r2SCAN+rVV10 predicts that CH4 adsorbed on α-cristobalite SiO2(101) with 4.9 Si-H per nm² (coverage 0.61 per nm², intact) has a deformation energy of the surface of 0.00 eV, a deformation energy of the adsorbate of 0.00 eV, an interaction energy of the deformed adsorbate and surface of -0.14 eV, a nonlocal dispersion term of the adsorption energy of -0.09 eV, a zero-point energy change on adsorption of 0.03 eV and a highest harmonic wavenumber of the adsorbate of 3152 cm-1. transition-state theory on r2SCAN+rVV10 with PBEsol's prefactor gives a single W atom adsorbed on Mo(100) (remark: this method missed its lab check on barriers; the slab's magnetism may be an artefact; the prefactor is assumed, and may be tenfold off) a rate per path of exchange with a surface atom (25 °C) of 1e-13 s⁻¹, a rate per path of exchange with a surface atom (100 °C) of 1.3e-08 s⁻¹, a rate per path of exchange with a surface atom (250 °C) of 0.0087 s⁻¹ and a rate per path of exchange with a surface atom (400 °C) of 15 s⁻¹. r2SCAN ΔSCF on r2SCAN+rVV10 geometries predicts that an O atom (bonded to C and Hf, and to Ru of the surface) of intact adsorbed Hf(MeCp)2Me(OMe) on Ru(0001)-(2×2) with 0.25 ML of O in hcp sites (adsorption density 0.57 nm⁻²) (remark: not checked against measurements; at best metastable, as a reacted form is lower) has a core-level O 1s binding-energy shift (relative to O bonded to C and Hf in gaseous Hf(MeCp)2Me(OMe), after adding the adsorbate-free surface's work function) of -0.57 eV, an initial-state part of the O 1s shift (relative to O bonded to C and Hf in gaseous Hf(MeCp)2Me(OMe), after adding the adsorbate-free surface's work function) of 1.73 eV and a final-state (screening) part of the O 1s shift (relative to O bonded to C and Hf in gaseous Hf(MeCp)2Me(OMe), after adding the adsorbate-free surface's work function) of -2.30 eV. DFT-r2SCAN gives a Zn atom (neighbours O at 1.92, 1.93 and 1.95 Å; H at 1.68 Å; nearest metal In at 2.99 Å; 1.68 Å from the defect) at an O vacancy holding two H (charge 0; as two H on metals; the missing O was bonded to 2 In and 1 Zn; nearest metals Zn at 1.8 Å, In at 1.9 Å, In at 2.4 Å, In at 3.1 Å and Zn at 3.6 Å) in amorphous In-Zn oxide (In:Zn = 1:2) (remark: not checked against measurements; a learned potential made the glass; with the core hole its sign may differ) an initial-state Zn 1s binding-energy shift (relative to its element's mean in the defect-free film) of 0.69 eV and an initial-state Zn 1s binding-energy shift (relative to the same atom without the defect) of 1.13 eV. DFT-r2SCAN gives Pd_{Mg} in MgO (total magnetization (μB): 0 for q = +2, 1 for q = +1) (remark: such energies were too low in their lab check) a vertical emission energy if radiative (electron capture at charge +2) of 3.18 eV and a vertical photoionization energy (hole release from charge +2) of 2.51 eV. HSE06 ΔSCF on r2SCAN geometries predicts that a nearest-neighbor Zn_{Ga}–V_{As} pair in CuAu-type In0.5Ga0.5As (In and Ga in alternate (001) planes (the real alloy is mostly random), charge +2, atom: In with 3 As at 2.57 to 2.58 Å, 3.1 Å from the defect) (remark: such values missed their lab check, which had only other elements; one k-point can split like atoms by about 0.3 eV) has a core-level In 3d binding-energy shift (relative to the perfect crystal) of 1.06 eV. r2SCAN+rVV10 + harmonic transition-state theory on rescaled rev-vdW-DF2 geometries and vibrations gives outward diffusion of O at the Al-terminated γ-TiAl(110) surface (indices of the four-atom cell, the most weakly bound atom of an adsorbed layer of 10.2 O atoms/nm² (7 per cell), with the others left on the surface, from its most stable site up to 2.15 Å deep to that on the surface) (remark: not checked against measurements; the slab may have a lower magnetic state; metastable, as a structure with another adatom moved lies lower; a lower minimum on the inner side makes the barrier from there higher; the saddle leads to a state with another adatom moved) a log10 of the rate constant in s⁻¹ (200 °C) of 5.5, a log10 of the rate constant in s⁻¹ (300 °C) of 6.9 and a log10 of the rate constant in s⁻¹ (400 °C) of 7.8. HISS gives V_{Al} in theta-Al2O3 (on Al bonded to 4 O at 1.77 Å on average, magnetization 3 μB per cell at charge +2 and 2 μB per cell at charge +1) (remark: the same atoms are lower as another defect; the spin is unsure; such values missed their lab check) a vertical emission energy if radiative (electron capture at charge +2) of 5.45 eV and a vertical photoionization energy (hole release from charge +2) of 2.39 eV. HSE06 on r2SCAN geometries gives an O atom (bonded to 3 Ga; 3.30 Å from the defect) at an O vacancy holding one H (charge -1; as H on metal; the missing O was bonded to 3 In and 1 Ga; nearest metals Ga at 1.8 Å, In at 2.2 Å, In at 2.4 Å, In at 2.7 Å and Ga at 2.8 Å) in non-crystalline In-Ga oxide of metal composition In:Ga = 1:2 (remark: such values missed their lab check; a learned potential made the glass; metals trap two of the electrons, and in HSE06 such forms are almost never as stable as charge +1; includes a lasting rearrangement of the glass) a quadrupole coupling C_Q of ¹⁷O of 4.08 MHz. r2SCAN with HSE06 band edges predicts that Nb on Y's site in rhombohedral YOF (R-3m) (remark: such peaks were too low in GaN) has an emission peak if radiative (hole capture at charge +1) of 2.54 eV. DFT-r2SCAN gives a single O2 molecule in an interstitial position in amorphous 5:1 Ga-Zn oxide (charge state 0, triplet O2, neither O atom bonded to a metal) (remark: a learned potential made the glass) a O-O bond length of 1.208 Å and a highest harmonic wavenumber of the defect's atoms, with the host held of 1548 cm-1. DFT-r2SCAN predicts that the Ni-P pair (Ni on Cu's site and P on Cu's site) in Cu (Fm-3m) (108-site supercell, 3.61 Å apart, on lattice sites 3.57 Å apart, sharing 4 host neighbours) has a shortest P-Cu distance of 2.52 Å and a displacement of P off the lattice site of 0.01 Å. r2SCAN+rVV10 predicts that the reaction Sn-O + HF → Sn-F + H-O of one molecule with one Sn-O bond in amorphous-phase ZnSnO3 (one representative site: d(Sn–O) = 2.08 Å, attacked Sn neighbors 6 O, leaving O neighbors 2 Zn + 2 Sn, ∠Sn–O–X = 100°, 102°, 129° from this bond) (remark: this method missed its lab check on reaction energies; a learned potential made the glass; other bonds change too; the search is unsure in glasses with a metal; the molecule falls apart with no barrier; the attacked bond doesn't fully break; includes a lasting rearrangement of the glass) has a reaction energy (from the free gas and the empty glass, negative if favourable) of -0.35 eV. LAK on r2SCAN geometries predicts that AlAs (F-43m) with O on 6.25% of the As sites (1.4×10²¹ cm⁻³) (periodic array of neutral dopants, at the undoped r2SCAN lattice, site symmetry 3m, no spin-orbit coupling) (remark: not checked against measurements) has a shift of the valence band edge on doping (aligned at the host's cores) of -0.048 eV, a spectral weight kept by the valence band edge of 79 %, a share of the valence band edge on O of 1.1 %, a spin splitting of the valence band edge (minority minus majority) of 0.025 eV, a shift of the conduction band edge on doping (aligned at the host's cores) of 0.098 eV and a spectral weight kept by the conduction band edge of 81 %. RPBE on r2SCAN geometries gives Mg diffusion by exchange with a vacancy in cubic Ni3Si (Pm-3m) (substitutional on the Ni site, paired with a Ni vacancy, chemical potentials limited by the elemental phases or spontaneous vacancy formation, competing compounds neglected) (remark: the same calculation in r2SCAN missed its lab check; an upper bound; diffusion in real samples may be far faster) an activation energy of diffusion with equilibrium vacancies (Ni-rich) of 2.21 eV and an activation energy of diffusion with equilibrium vacancies (Si-rich) of 1.64 eV. DFT (LDA) predicts that sphalerite-structure GaN:(Mg,Sn) with 16.7 at.% Mg and 16.7 at.% Sn relative to all cations (fully relaxed Ga32Mg8Sn8N48 supercell, one special quasi-random structure) (remark: not checked against measurements) has an energy relative to the wurtzite phase of 0.6 meV per formula unit. rev-vdW-DF2//r2SCAN+rVV10 predicts that pyridine adsorbed on amorphous Si3N4 with 4.3 F and 4.3 NH per nm² (adsorbed as the whole molecule, 0.86 per square nanometre) (remark: not checked against measurements; one small patch, and a learned potential made the glass; the surface is metastable, as it has a lower form) has an adsorption energy (negative if bound) of -0.93 eV. r2SCAN+rVV10 gives Cl-adsorbed Au(100) (θ = 5.9 Cl/nm², initially adsorbate-free surface) (surface unit cell of 1.34 nm²) a mean Bader charge (added Cl bonded to 2 Au) of -0.38 e and a mean Cl-Au bond length (added Cl bonded to 2 Au) of 2.463 Å. DFT-r2SCAN gives C_{Al} in cubic ordered Ga0.75Al0.25P (P-43m) (ordered alloy) a distance from the C atom to its nearest neighbour, P (charge +1) of 1.98 Å, a displacement of the C atom from the lattice site (charge +1) of 0.02 Å, a distance from the C atom to its nearest neighbour, P (charge 0) of 1.88 Å, a displacement of the C atom from the lattice site (charge 0) of 0.44 Å, a distance from the C atom to its nearest neighbour, P (charge -1) of 1.83 Å and a displacement of the C atom from the lattice site (charge -1) of 0.78 Å. r2SCAN+rVV10//rev-vdW-DF2 predicts that SiH2I2* → SiH2I* + I* on Co-precovered Co/Si-terminated CoSi(100) (20.5 Co/nm²) (1.17 nm² surface supercell) (remark: the same calculation in rev-vdW-DF2 missed its lab check on clean surfaces' barriers; the energy of spin polarization is rev-vdW-DF2's; an adsorbed state may be short-lived; the slab's lower magnetic state isn't used; further bonds break past the saddle) has a reverse activation barrier from the separately adsorbed products of 3.18 eV. ωB97X-D3(BJ) gives the gas-phase protolysis Ir(Me-amd)(CO)2 + HCl → IrCl(CO)2 + HMe-amd (HMe-amd: N,N'-dimethylacetamidine, Me-amd: N,N'-dimethylacetamidinate) an activation entropy at 298 K and 1 bar (from separated reactants, singlet path) of -161.9 J/(mol K) and a zero-point contribution to the activation enthalpy (from separated reactants, singlet path) of 12.5 kJ/mol. r2SCAN+rVV10//rev-vdW-DF2 predicts that the reaction SiCl2CH3* → CH3* + SiCl2* on W(110) (remark: the same calculation in rev-vdW-DF2 missed its lab check; only an estimate, as no saddle converged; further bonds break past the saddle) has an activation barrier from the adsorbed reactant of 1.06 eV. transition-state theory on RPBE//r2SCAN+rVV10 predicts that the reaction GaCH3(g) + H* → GaH(CH3)* (insertion in a surface bond) at a surface Ge atom on H-terminated Ge(111) (surface cell area 1.25 nm²) (remark: not checked against measurements) has a log10 of the rate of crossing the barrier in s⁻¹ (from the gas at 1 Torr, per free site, 300 °C) of -3.7, a log10 of the rate of crossing the barrier in s⁻¹ (from the gas at 1 Torr, per free site, 400 °C) of -2.8 and a log10 of the rate of crossing the barrier in s⁻¹ (from the gas at 1 Torr, per free site, 500 °C) of -2.1. r2SCAN molecular dynamics gives a recoiling Te atom in Sb2Te3 (tetradymite structure, bonded to 6 Sb, 140-atom cell at 0 K, at r2SCAN+rVV10's lattice, kicked along [-0.35 1 -0.65 0.03], 36° from pointing at a bonded neighbour, on a line that passes 0.9 Å from the Te atom 4.2 Å ahead, one trajectory after a recoil of 10.9 eV) a distance of the struck atom from its site (at 80.47 fs) of 2.14 Å, a distance of the struck atom from its site (at 115.93 fs) of 2.24 Å, a distance of the struck atom from its site (at 175.35 fs) of 2.10 Å, a distance of the struck atom from its site (at 265.35 fs) of 1.59 Å, a distance of the struck atom from its site (at 392.85 fs) of 0.60 Å and a distance of the struck atom from its site (at 587.85 fs) of 0.34 Å.